{"formula": "CH₃CH₂OH(ads) → CH₂CH₂OH(ads) + H(ads) on the Rh(111) surface", "xc": "harmonic transition-state theory on optB88-vdW//rev-vdW-DF2", "remark": "the same calculation in rev-vdW-DF2 missed its lab check on barriers", "log10 kf(200 °C) in s⁻¹": 5.4, "log10 kf(300 °C) in s⁻¹": 6.5, "log10 kf(400 °C) in s⁻¹": 7.3, "log10 of the reverse rate constant in s⁻¹ at 300 °C, per site at unit coverages": 7.1, "log10 of the reactive uptake coefficient per gas-surface collision at T = 300 °C": -3.1}
{"formula": "amorphous InGaZnO₄", "case": "O atom (neighbours Zn at 1.99 Å (which has 4 O), In at 2.01 Å (5 O), In at 2.18 Å (6 O); 3.32 Å from the defect) at an O vacancy (charge 0; the missing O was bonded to 1 In and 3 Zn; nearest metals Zn at 1.6 Å, In at 1.7 Å, Zn at 1.8 Å, Zn at 2.8 Å and Zn at 3.3 Å)", "xc": "r2SCAN ΔSCF", "remark": "not checked against measurements; a learned potential made the glass; includes a lasting rearrangement of the glass", "O 1s binding energy relative to the average for oxygen in the defect-free film [eV]": -0.55}
{"formula": "amorphous SiO2 with 4.1 Si-CH3 per nm²", "case": "etch step (*O)2Si(CH3)2 + HF(g) + H2O(g) → (*O)2SiF(CH3) + CH4(g) + H2O(g) (HF replacing CH3, with H2O as the proton's relay), at the Si that starts bonded to O at 1.64, O at 1.65, C at 1.84 and C at 1.85 Å, whose 1.85 Å bond breaks, 1.45 nm² cell", "xc": "r2SCAN+rVV10", "remark": "one patch of a glass that a learned potential made; one site of one small amorphous model", "zero-point vibrational energy (ZPVE) correction to the barrier height from the adsorbed state [eV]": -0.05, "ZPE(TS) − ZPE(separated reactants) [eV]": 0.12, "zero-point correction ΔE_ZPE to the adsorption energy of the co-adsorbed reactant pair [eV]": 0.17}
{"formula": "amorphous HfO₂ with 6.7 OH/nm²", "case": "dimethylbis(methylcyclopentadienyl)hafnium adsorbed on a full inhibitor layer of butanethiol (bound by BuSH + OH* → C4H9S* + H2O; 3.3 per nm²), surface cell area 1.19 nm²", "xc": "transition-state theory on optB88-vdW//r2SCAN+rVV10", "remark": "not checked against measurements; one patch of a glass that a learned potential made; with estimated vibrations", "Arrhenius activation energy for molecular desorption (250 °C) [eV]": 0.97, "log10 of the rate coefficient for molecular desorption in s⁻¹ at 150 °C": 6.7, "log10 of the rate coefficient for molecular desorption in s⁻¹ at 250 °C": 9.0, "log10 of the rate coefficient for molecular desorption in s⁻¹ at 350 °C": 10.5}
{"formula": "O2 adsorbed on Al/Co-terminated CoAl(110)", "xc": "detailed balance with unit sticking on optB88-vdW//rev-vdW-DF2", "remark": "the same calculation in rev-vdW-DF2 missed its lab check on binding energies; some starts fell apart, so it may be short-lived", "log10 of the rate constant for desorption in s⁻¹ at 200 °C": -7.9, "log10 of the rate constant for desorption in s⁻¹ at 300 °C": -3.6, "log10 of the rate constant for desorption in s⁻¹ at 400 °C": -0.7}
{"formula": "the first transition state in the aqueous cleavage of the Si-Si bond of Si(SiH3)2(OH)-SiH3 (a cluster model of silicon) by HF", "case": "4 further explicit waters, etchant at 1 mol/L, associative path; at this point: Si-F forms", "xc": "B3LYP-D4/C-PCM", "length of the Si–Si bond to the leaving group [Å]": 2.387, "magnitude of the imaginary vibrational frequency [cm-1]": 113, "Si-F distance (forming bond) [Å]": 2.168, "forming bond–leaving group bond angle [degrees]": 176}
{"formula": "TiN(111), with a full layer of NH in the places of the next N", "case": "reaction N-H* + SiMe3(NMe2) → N-SiMe3* + HNMe2 (first ligand exchange), 0.93 nm² supercell", "xc": "r2SCAN+rVV10", "ZPE(TS) − ZPE(adsorbed state) [eV]": 0.02, "ΔZPE of the transition state relative to the separated reactants [eV]": 0.03, "ZPE(adsorbed state before reaction) − ZPE(separated reactants) [eV]": 0.01, "zero-point energy correction to the reaction energy from the separated reactants to the separated products [eV]": 0.07}
{"formula": "gas-phase reaction WF₆ + HI → WF₅I + HF", "xc": "PW6B95-D3(BJ)//ωB97X-D3(BJ)", "remark": "the same calculation in ωB97M-V missed its lab check on transition metals' reaction enthalpies", "ΔH of reaction at 298 K [kJ/mol]": 52.0}
{"formula": "unimolecular decomposition of WH₆(g) to WH₅(g) and H(g)", "xc": "r2SCAN-D4//ωB97X-D3(BJ)", "remark": "not checked against measurements", "energy required to break the bond at T = 0 K [eV]": 2.72}
{"formula": "C₃H₁₁N₂⁺ in water", "case": "singlet, protonated at amine N; ligand, in any protonation state: 1,3-diaminopropane", "xc": "B3LYP-D4/C-PCM with no outer waters", "highest harmonic frequency [cm-1]": 3565}
{"formula": "amorphous GaZnO_x (Ga/Zn = 2/1)", "case": "Ga atom (bonded to 4 O at 1.82 to 1.93 Å) (the higher in coupling of 2 such), undefected host, quenched structure no. 2", "xc": "r2SCAN with semicore states", "remark": "such values missed their lab check; a learned potential made the glass", "⁷¹Ga quadrupolar coupling constant C_Q [MHz]": 27.2}
{"formula": "hydroxylated (0001) surface of α-Al₂O₃ with a bridging OH density of 15.3 nm⁻²", "case": "Al atom (bonded to 3 C, and to O of the surface) of intact adsorbed AlEt3, surface coverage 0.73 nm⁻²", "xc": "PBEsol ΔSCF on r2SCAN+rVV10 geometries", "remark": "its lab check passed, but had no case like this", "Al 2p3/2 binding energy shift relative to the substrate peak [eV]": -0.72}
{"formula": "oxygen vacancy in amorphous In–Ga–Zn–O (In:Ga:Zn = 2:3:1)", "case": "174-atom model no. 6", "xc": "HISS", "remark": "a learned potential made the glass; not checked against measurements; the highest saddle's energy is only estimated; a lower path may be missing", "percolation barrier for migration, referenced to the deepest site, charge +2 [eV]": 1.73}
{"formula": "BN", "sg": "F-43m", "case": "O on N's site, net spin 1 μB at charge 0 and 0 μB at charge -1", "xc": "DD-r2SCAN", "remark": "one charge is never the lowest (negative U)", "(−/0) acceptor level above the valence band [eV]": 5.86, "(−/0) acceptor level below the conduction band [eV]": 0.82}
{"formula": "MgO(100)-supported Cu_4 cluster (bare support)", "case": "most favorable stacked or standing-up configuration", "xc": "r2SCAN+rVV10", "d_min(Cu-Cu) in the cluster [Å]": 2.26, "shortest interatomic distance to O in the surface [Å]": 1.90, "net Bader charge of the cluster [e]": -0.28, "Hirshfeld net spin population N↑ − N↓ of the cluster [μ_B]": 0.0, "metal–support adhesion energy of the whole cluster, with the free cluster held in its adsorbed shape (positive if bound) [eV]": 2.85}
{"formula": "step in which adsorbed AlH(CH₃)₂I and adsorbed TiI₃ react to give adsorbed Ti(CH₃)I₃ and adsorbed AlH(CH₃)I on Al-terminated Al₃Ti(110)", "xc": "rev-vdW-DF2", "remark": "this method puts whole depositions too far uphill; a bond is so stretched that an adsorbate may be little more than its pieces", "ΔEr (each adsorbed species calculated separately) [eV]": -0.11}
{"formula": "clean molybdenum (110) surface", "case": "inhibitor layer of butanethiol (bound by BuSH → C4H9S* + ½ H2), surface cell area 1.54 nm²", "xc": "optB88-vdW//r2SCAN+rVV10", "remark": "r2SCAN+rVV10 missed its lab check on layers' densities and losses", "ΔE per molecule added, θ = 3.9 → 4.6 nm⁻² [eV]": -2.59, "ΔE per molecule added, θ = 4.6 → 5.2 nm⁻² [eV]": -1.98, "ΔE per molecule added, θ = 5.2 → 5.9 nm⁻² [eV]": -2.44, "ΔE per molecule added, θ = 5.9 → 6.5 nm⁻² [eV]": 0.24}
{"formula": "NH₂/NH-terminated a-Si₃N₄ (4.3 and 4.3 nm⁻², respectively) versus OH-terminated a-SiO₂ (4.1 nm⁻²)", "case": "initial uptake of MoCl5 after the inhibitor acetylacetone (enol) (100 Pa; a layer with a one-molecule gap in each cell wherever it stays), p_precursor = 10 Pa", "xc": "transition-state theory on r2SCAN+rVV10 (no better than guessing on published processes)", "remark": "this method missed its lab check on sticking probabilities; first steps on ideal surfaces, not a film's selectivity; one patch of a glass that a learned potential made; the slab has a lower form; this approach missed its lab check on selectivity; uptake on Si3N4 may be too high; uptake on SiO2 may be too low", "log10 of the uptake rate ratio of Si₃N₄ to SiO₂ at 250 °C": 1.0, "log10 of the uptake rate ratio of Si₃N₄ to SiO₂ at 400 °C": 1.7, "log10 of the uptake rate ratio of Si₃N₄ to SiO₂ at 550 °C": -4.9}
{"formula": "amorphous 5:1:6 indium-gallium-zinc oxide", "case": "O atom (bonded to 1 In and 3 Zn; 3.74 Å from the defect) at interstitial H (charge -1; as H on metal; nearest metals Zn at 1.6 Å, In at 2.0 Å, Zn at 3.0 Å, Ga at 3.1 Å and Zn at 3.2 Å)", "xc": "r²SCAN", "remark": "not checked against measurements; a learned potential made the glass; usually not the lowest form at this charge; without the cell's charged background, about 0.2 eV higher per unit of positive charge; with the core hole its sign may differ", "initial-state chemical shift of the O 1s binding energy from its mean in the defect-free film [eV]": 0.12, "initial-state ΔBE(O 1s) vs. the same atom without the defect [eV]": -0.17}
{"formula": "Re on W's site beside O on Se's site in free-standing monolayer 2H-WSe2", "xc": "r2SCAN+rVV10", "remark": "a lower bound, as the guest's own compounds aren't counted; not checked against measurements", "formation energy in the neutral charge state (W-rich limit, μ_Re from hcp Re, μ_O from O₂ gas) [eV]": -0.88, "formation energy in the neutral charge state (Se-rich limit, μ_Re from hcp Re, μ_O from O₂ gas) [eV]": -1.69}
{"formula": "clean ruthenium (0001) surface", "case": "reaction [C5H14NSi]* + RuCp2 → C5H5* + [C5H14NSi]Ru(C5H5)* (RuCp2 = bis(cyclopentadienyl)ruthenium) at a full inhibitor layer of (dimethylamino)trimethylsilane (bound by SiMe3(NMe2) → SiC5H14N* + ½ H2; 1.9 per nm²), surface cell area 1.57 nm²", "xc": "rev-vdW-DF2//r2SCAN+rVV10", "remark": "not checked against measurements; from a constrained structure, not a true saddle", "transition-state energy relative to the separated reactants [eV]": 2.91, "reaction barrier from the adsorbed state [eV]": 3.39}
{"formula": "CF₄ on beta-Si₃N₄ (0001) having 6.0 OH/nm² plus 6.0 NH/nm²", "case": "molecular adsorption, coverage 0.67 nm⁻²", "xc": "HSE06-D3//r2SCAN+rVV10", "remark": "not checked against measurements; the surface is metastable, as it has a lower form", "Ead (negative values indicate attraction to the surface) [eV]": -0.18}
{"formula": "H-doped Cu(111)/bilayer graphene coincidence interface", "case": "one solute atom per 0.66 nm², matched at 12:13 surface cells, rotated by 16.1°, graphene strained by -1.5% and -1.5%", "xc": "rev-vdW-DF2", "remark": "the same calculation in r2SCAN missed its lab check; an idealized interface, with no sites tried inside the graphene", "solute-induced change in the work of separation per solute atom in the Rice-Wang model, solute on the Cu side after fracture (negative = embrittling) [eV]": -0.06}
{"formula": "zinc-blende GaAs", "sg": "F-43m", "case": "vacancy of As, net spin 0 μB at charge +1 and 1 μB at charge 0", "xc": "r²SCAN", "remark": "one charge is never the lowest (negative U); such values missed their lab check", "relaxation energy in charge state +1, from the equilibrium geometry of charge state 0 [eV]": 0.35, "S (q = +1, from the q = 0 geometry)": 31, "1D effective phonon energy ħΩ, charge +1, +1/0 CCD [meV]": 11, "relaxation energy in charge state 0, from the equilibrium geometry of charge state +1 [eV]": 0.45, "S (q = 0, from the q = +1 geometry)": 37, "1D effective phonon energy ħΩ, charge 0, +1/0 CCD [meV]": 12}